Simulation summary

a 5-layer stack of MoS2 in AbA BcB AbA BaB CbC stacking (sites lettered from the bottom, anions in capitals) was studied in rev-vdW-DF2 (remark: not checked against measurements), where its VBM energy with the top-side vacuum level set to zero equals -5.449 eV and its conduction band edge with respect to the vacuum level above the slab equals -4.518 eV. Within r²SCAN+rVV10//rev-vdW-DF2, solid Ga(C3H9Sb)Cl3 (C3H9Sb has SMILES [CH3][Sb]([CH3])[CH3]) (molecular crystal, space group Pnma, 4 formula units per primitive cell) (remark: the same calculation in rev-vdW-DF2 missed its lab check on differences between like compounds; melting and decomposition are ignored; a very soft mode may overstate the entropy and pressure) is found to have a vapour pressure at 25 °C expressed as log₁₀(p/Pa) of -4.4, a vapour pressure at 100 °C expressed as log₁₀(p/Pa) of -0.2, a vapour pressure at 150 °C expressed as log₁₀(p/Pa) of 1.8, a vapour pressure at 200 °C expressed as log₁₀(p/Pa) of 3.4 and a T_subl at p_sat = 1 Torr of 433 K. An O atom (bonded to 1 In and 4 Zn at 1.99 to 2.31 Å) in amorphous In-Zn-O with In:Zn = 1:3 (defect-free, quenched sample 3) was studied in LAK on r²SCAN geometries (remark: such values missed their lab check; a learned potential made the glass), where its ¹⁷O quadrupolar coupling constant C_Q equals -1.18 MHz. Hf0.5Zr0.5O2 in the tetragonal P42/nmc structure with Pb replacing 3.12% of the cations, charge-balanced by vacancies on 1.56% of the O sites (stress-free, one quasi-random Zr16Hf15PbO63 cell) was studied in r²SCAN+rVV10, where its Bader charge of Pb (average) equals 1.36 e, its Bader charge of Hf (average) equals 2.73 e, its Bader charge of Zr (average) equals 2.70 e and its Bader charge of O (average) equals -1.36 e. dissociation of adsorbed OH into adsorbed H and adsorbed O on Si-terminated RhSi(011) with the MnP structure (b < a < c setting) was studied in RPBE//rev-vdW-DF2, where its activation barrier relative to the adsorbed reactant equals 1.59 eV. Within HSE06 on r²SCAN+rVV10 geometries, polar Pca2₁ ZrO2 containing Mg on 3.12% of cation sites together with compensating O-site vacancies on 1.56% of O sites ((001) film at -3% biaxial strain, one quasi-random Zr31MgO63 cell) (remark: not checked against measurements) is found to have a computed E_gap (counting any defect levels) of 5.18 eV. Within r2SCAN, hafnium-site lanthanum in ordered Hf0.5Zr0.5O2 (Pc) (polar orthorhombic phase, Hf and Zr in alternate (001) planes, charge -1) (remark: such values missed their lab check, which had only other elements; the frozen core may make Hf's shifts 10 to 20% too large) is found to have a defect-induced change in the 4f binding energy of one hafnium atom 3.6 Å from the center of the defect (initial-state model, relative to the perfect crystal) of -0.18 eV and a defect-induced change in the 4f binding energy of one hafnium atom 3.8 Å from the center of the defect (initial-state model, relative to the perfect crystal) of -0.25 eV. Within transition-state theory on HSE06-D3(BJ)//r²SCAN+rVV10, the reaction [C5H7O2]* + Ru(EtCp)2 → EtCp* + [C5H7O2]Ru(EtCp)* (Ru(EtCp)2 = bis(ethylcyclopentadienyl)ruthenium) at a full inhibitor layer of acetylacetone (enol) (bound by Hacac + OH* → C5H7O2* + H2O; 3.3 per nm²) on amorphous HfO2 film surface with an areal OH density of 6.7/nm² (1.19 nm² cell, gas at 10 Pa) (remark: not checked against measurements; crowded by its periodic images; from a constrained structure, not a true saddle; one patch of a glass that a learned potential made; with estimated vibrations) is found to have a common logarithm of the forward reaction rate coefficient (per second, from the adsorbed state) at 250 °C of -33.7. Within r²SCAN-D4//ωB97X-D3(BJ), the gas-phase dissociative electron attachment e⁻ + GaH3(CO) → GaH2(CO) + H⁻ (remark: not checked against measurements) is found to have a reaction threshold energy from thermochemistry at 0 K of 2.22 eV. Within CCSD(T)//ωB97X-D3(BJ), the EI fragmentation GeH(NH2) + e⁻ → [NH2]⁺ + GeH + 2e⁻ (gas phase) (remark: not checked against measurements) is found to have a reaction threshold energy from thermochemistry at 0 K of 14.89 eV. Cadmium-site nickel in wurtzite cadmium(II) sulfide (P6_3mc) (with the pure elements as reservoirs) was studied in rev-vdW-DF2 with HSE06 band edges (remark: not checked against measurements), where its formation energy ΔE_f with the Fermi level at the center of the bandgap equals 1.50 eV and its most stable charge state with the Fermi level at midgap equals 0.00 e. Within PBEsol, Mg/F co-substituted rutile TiO2 (1 Ti-site Mg and 2 O-site F per 8 f.u.) (lowest arrangement found, stress-free, space group C2/m, the ideal rutile cell's axes a ≤ b) (remark: the same calculation in r2SCAN+rVV10 missed its lab check; undoped rutile TiO2 comes out much too soft) is found to have a frequency of the soft mode polarized along a of 45 cm⁻¹, a soft phonon frequency for polarization along b of 45 cm⁻¹, a soft-mode frequency (E ∥ c) of 87 cm⁻¹, a soft-mode fraction of the ionic dielectric constant along a of 0.82, a fractional soft-mode contribution to ε_ion along b of 0.82 and a fractional soft-mode contribution to ε_ion along c of 0.16. the aqueous cleavage of the Si-N bond of Si(NHSiH3)(NH2)2-NHSiH3 (a cluster model of silicon nitride) by HF (3 further explicit waters, etchant at 1 mol/L, associative path) was studied in ωB97M-V/C-PCM//B3LYP-D4 (remark: this method missed its lab check; probably overstates the barrier, as another protonated group would leave first; ωB97M-V's Si-N barriers are far below those from measured etch rates), where its Δ‡G at 25 °C (greatest increase from the reactants or any preceding local minimum) equals 72.3 kJ mol⁻¹ and its log10 of the pseudo-first-order Eyring rate constant per bond in s⁻¹ at 25 °C and 1 mol/L etchant equals 0.1. Within PBE0-D3(BJ), the gas-phase reaction Mn(acac)2 → Mn(acac) + acac (acac: acetylacetonato) is found to have a Mn-O internuclear distance to the outgoing ligand in the undissociated reactant of 2.023 Å, a total Wiberg-Mayer bond order to the leaving ligand of 0.56, a q_Bader(LG), reactant (LG = leaving group) of -0.77 e and an electronic dissociation energy to unrelaxed fragments of 498 kJ mol⁻¹. Within LAK on r²SCAN geometries, a Ga atom (neighbours O at 1.89, 1.89, 1.92 and 2.01 Å; H at 1.75 Å; nearest metal Ga at 2.95 Å; 1.75 Å from the defect) at interstitial H (charge -1; as H on metal; nearest metals Ga at 1.8 Å, In at 2.0 Å, Zn at 2.3 Å, Ga at 2.9 Å and In at 3.2 Å) in amorphous InGaZnO4 (remark: such values missed their lab check; a learned potential made the glass; usually not the lowest form at this charge; includes a lasting rearrangement of the glass) is found to have a ⁷¹Ga quadrupolar coupling constant C_Q of 16.1 MHz and a η_Q of 0.21. Within binary-encounter-Bethe (BEB) theory on Hartree-Fock orbitals with an ωB97M-V threshold, gaseous MoO (name: molybdenum monoxide) (remark: not checked against measurements; Hartree-Fock's electronic state may differ from DFT's) is found to have a total cross section for ionization by electron impact at 8 eV of 0.0663 Å², a total cross section for ionization by electron impact at 10 eV of 0.532 Å², a total cross section for ionization by electron impact at 12 eV of 1.06 Å², a total cross section for ionization by electron impact at 15 eV of 1.97 Å², a total cross section for ionization by electron impact at 20 eV of 3.42 Å² and a total cross section for ionization by electron impact at 30 eV of 5.13 Å². Within r²SCAN+rVV10, polar o-ZrO2 with 6.25% of the cations replaced by Si ((111) film at 0% biaxial strain, one quasi-random Zr30Si2O64 cell, uniform polarization reversal with oxygen crossing the cation planes, through Pbcm) is found to have a transition-state cell volume normalised by the number of cation sites of 33.37 Å³ and a computed E_gap (at the transition state) of 4.35 eV. Within LAK on r²SCAN geometries, an In atom (bonded to 6 O; to 5 O without the defect; 2.70 Å from the defect) at interstitial H (charge -1; as a hydroxyl; nearest metals Ga at 2.4 Å, In at 2.5 Å, Ga at 2.6 Å, In at 2.6 Å and In at 2.7 Å) in amorphous In-Ga-O with In:Ga = 2:1 (remark: such values missed their lab check, which had only other elements; a learned potential made the glass; metals trap two of the electrons, and in HSE06 such forms are almost never as stable as charge +1) is found to have a C_Q(¹¹⁵In) of 203 MHz. O vacancy close to the Si(001)/Si4O5N2 interface (0.3 Å into the amorphous Si4O5N2 from interface 1, total charge 0, reaction: Si-Si + NH3 → Si-NH2 + H-Si) was studied in HISS (remark: one path at one site in one model; an end point may not be fully relaxed; more than one step, with one saddle converged; not checked against measurements), where its energy of the transition state with respect to the neutral site plus free NH3 equals 2.18 eV. CrB-type scandium monosilicide was studied in optB88-vdW//rev-vdW-DF2, where its harmonic formation enthalpy at 298 K equals -0.817 eV/atom. Within r²SCAN + transition-state theory with a kT/h prefactor, an O vacancy near the interface of SiO2 on Si0.75Ge0.25(001) strained to Si (0.1 Å into the amorphous SiO2 from interface 1, total charge 0, reaction: Si-Si + H2 → Si-H + H-Si) (remark: one path at one site in one model; not checked against measurements) is found to have a log10 k_f (k_f in s⁻¹, ZPE-corrected) at 125 °C of -14.2, a log10 k_f (k_f in s⁻¹, ZPE-corrected) at 400 °C of -2.9, a log10 k_−1 (k_−1 in s⁻¹, reverse step, ZPE-corrected) at 125 °C of -19.9 and a log10 k_−1 (k_−1 in s⁻¹, reverse step, ZPE-corrected) at 400 °C of -6.3. the reaction Al(CH3CH(CH2)CH3)(EtCp)* → Al(CH3CH(CH2)CH3)* + (EtCp)* on Al/Co-terminated CoAl(110) was studied in harmonic transition-state theory on rev-vdW-DF2 (remark: this method missed its lab check on barriers), where its common logarithm of the rate constant of the back reaction in s⁻¹ per site, at 300 °C and unit coverages equals 8.4. Within B3LYP-D4/C-PCM with no outer waters, the uncharged aqueous species [Co(OH)3(H2O)3] (octahedral, singlet) is found to have a highest normal-mode frequency (harmonic) of 3798 cm⁻¹. the reaction HCOOH* → HCOO* + H* on Ru(0001) precovered with 1.9 (EtCp) per nm² (1.59 nm² cell) was studied in rev-vdW-DF2, where its O-H separation at the saddle point for the dissociating bond equals 1.33 Å, its imaginary frequency of the transition state (magnitude, rigid slab) equals 1046 cm⁻¹, its net Bader charge of the adsorbate at the transition state equals -0.42 e and its change in forward activation energy on including zero-point energy equals -0.16 eV.